Computed values

Task: estimate the HSE06 on r²SCAN+rVV10 geometries result for GaN in the flat-layer P6_3/mmc-type hexagonal structure (planarity imposed), 4.17% of cation sites occupied by Er (stress-free, one quasi-random Ga46Er2N48 cell) (remark: not checked against measurements; 4f levels left out).
Answer: highest filled level relative to the wurtzite phase's (aligned at the anions) 0.58 eV and lowest empty level relative to the wurtzite phase's (aligned at the anions) -0.04 eV

Q: What does rev-vdW-DF2 give for Magnéli phase Ti6O11 (remark: has imaginary modes; open d shells are described poorly without a U)?
A: The energy of a C2/m structure above this one is 0.010 eV/atom.

Q: What does ωB97M-V//ωB97X-D3(BJ) give for the gas-phase dissociative electron attachment e⁻ + OPh → Ph⁻ + O (parent molecule: phenoxyl radical) (remark: not checked against measurements)?
A: The thermochemical threshold energy at 0 K is 4.38 eV.

Task: estimate the B3LYP-D4/C-PCM result for the third transition state for Si–N bond cleavage by aqueous HF in the silicon nitride cluster model Si(NH2)3-NHSi(OH)3 (3 further explicit waters, etchant at 1 mol/L, associative path; at this point: H transfer).
Answer: Si-N distance (bond to the leaving group) 2.065 Å and magnitude of the imaginary frequency 846 cm-1

Q: What does ωB97M-V without VV10//ωB97X-D3(BJ) give for gaseous GaBr3(C2H4) (name: tribromo(ethylene)gallium)?
A: The dipole moment is 3.78 D.

Task: estimate the PBE0-D3(BJ)/SMD//B3LYP-D4 result for the aqueous PO(OH)2-OSi(OH)3 + OH⁻ reaction (P–O cleavage, cluster model of phosphosilicate glass) (3 further explicit waters, etchant at 1 mol/L, direct path with no adduct) (remark: this method missed its lab check).
Answer: Gibbs energy of the reactant complex relative to the separated reactants (25 °C) -97.9 kJ/mol, Gibbs energy of the transition state relative to the separated reactants (P-O forms, P-O breaks and H transfer, 25 °C) 35.7 kJ/mol and Gibbs energy of the product complex relative to the separated reactants (25 °C) -95.4 kJ/mol

Task: estimate the transition-state theory on r²SCAN+rVV10 result for the reaction Hf(NMe2)4 → C8H23HfN4* + H* (by C-H scission; Hf(NMe2)4 = tetrakis(dimethylamido)hafnium) at a full inhibitor layer of bis(dimethylamino)dimethylsilane (bound by SiMe2(NMe2)2 → SiC4H12N* + C2H6N*; 1.3 per nm²) on clean (110) surface of tungsten (1.48 nm² cell, gas at 10 Pa) (remark: not checked against measurements; an unconfirmed saddle; assumes that the H is carried off; the inhibitors move aside, over an unknown barrier; with estimated vibrations).
Answer: log10 of the net rate per site in s⁻¹, ignoring competing reactions (150 °C) -14.7, log10 of the net rate per site in s⁻¹, ignoring competing reactions (250 °C) -13.2 and log10 of the net rate per site in s⁻¹, ignoring competing reactions (350 °C) -12.1

Q: What does ωB97M-V//ωB97X-D3(BJ) give for the ReI4⁻ + I dissociation channel of isolated ReI5⁻ (remark: not checked against measurements; far from the other functionals)?
A: The dissociation energy at 0 K is 1.62 eV.

Task: estimate the PBE0-D3(BJ)//ωB97X-D3(BJ) result for the gas-phase electron-impact dissociative ionization e + Si(O)H → SiH⁺ + O + 2e (remark: not checked against measurements).
Answer: thermochemical threshold energy at 0 K 13.98 eV

Q: What does DFT (PBEsol) give for cobalt at the coincidence-lattice interface between the (001) faces of Cu and TiN (one solute atom per 0.83 nm², matched at 13:9 surface cells, rotated by 33.7°, TiN strained by 1.5% and 1.5%) (remark: the same calculation in r2SCAN missed its lab check; an idealized interface, with no sites tried inside the TiN)?
A: The Rice-Wang change in the work of separation per solute atom (negative if embrittling) (solute on the Cu fracture surface) is 0.97 eV.

Q: What does DFT (PBEsol) give for polar orthorhombic (Pca21) Hf0.5Zr0.5O2 with Gd on 6.25% of the cation sites and compensating vacancies on 1.56% of the O sites ((001) film at 0% biaxial strain, one quasi-random Hf15Zr15Gd2O63 cell, lowest unconstrained path found for polarization reversal in 32 formula units) (remark: not checked against measurements; the path passes a structure below both polar states)?
A: The switching barrier is 31.0 meV per formula unit.

Task: estimate the HSE06 hybrid DFT result for N on O's site in amorphous In-Ga-Zn oxide (In:Ga:Zn = 3:1:1) (at an O site originally bonded to Zn at 1.91 Å, Zn at 1.94 Å, In at 2.10 Å) (remark: a learned potential made the glass; not checked against measurements, and a related check on crystals missed; a single hole may be bound too weakly; one site in one model; may include the glass's own relaxation; includes a lasting rearrangement of the glass).
Answer: effective correlation energy U 0.99 eV

Task: estimate the HSE06 ΔSCF on r²SCAN+rVV10 geometries result for a C atom (in C3H9Si; bonded to 3 H and Si; one of 3 alike) of reacted SiMe3(OH) (split into C3H9Si (on Si) and OH (on Si)) on Si(100)-p(2×2) (clean, buckled dimers) (coverage 0.85 per nm²) (remark: not checked against measurements; other products may be lower).
Answer: core-level C 1s binding-energy shift (relative to C bonded to 3 H and Si in gaseous SiMe3(OH)) -0.80 eV

Task: estimate the HSE06 hybrid DFT result for Rh5Ga2As (Pbam) (r2SCAN structure, axes c < a < b).
Answer: product ρλ of resistivity and mean free path (constant mean free path, along a) 19.6 ×10⁻¹⁶ Ω m², product ρλ of resistivity and mean free path (constant mean free path, along b) 23.9 ×10⁻¹⁶ Ω m², product ρλ of resistivity and mean free path (constant mean free path, along c) 15.0 ×10⁻¹⁶ Ω m² and product ρλ of resistivity and mean free path (constant mean free path, from the conductivity's mean over directions) 18.8 ×10⁻¹⁶ Ω m²

Q: What does r2SCAN meta-GGA give for epsilon-TiH2 (r2SCAN structure)?
A: The ballistic conductance per area (across the (001) plane) is 0.506 ×10¹⁵ S/m², the ballistic conductance per area (across the (100) plane) is 0.483 ×10¹⁵ S/m², the ballistic conductance per area (across the (110) plane) is 0.461 ×10¹⁵ S/m², the ballistic conductance per area (across the (101) plane) is 0.491 ×10¹⁵ S/m² and the ballistic conductance per area (across the (111) plane) is 0.482 ×10¹⁵ S/m².

Task: estimate the r²SCAN+rVV10 result for a free-standing Hf0.5Zr0.5O2 slab (parent phase: monoclinic P21/c, orientation: (011), cation layers: 8) (Hf and Zr in alternate planes, with 2 × (O replaced by 2 F) on each face per 38 Å² cell) (remark: not checked against measurements).
Answer: spacing between cation layers 1 and 2 (counted from the surface, mean of both faces) 1.583 Å, spacing between cation layers 2 and 3 (counted from the surface, mean of both faces) 2.119 Å, spacing between cation layers 3 and 4 (counted from the surface, mean of both faces) 1.571 Å and spacing between cation layers 4 and 5 (counted from the surface, mean of both faces) 2.134 Å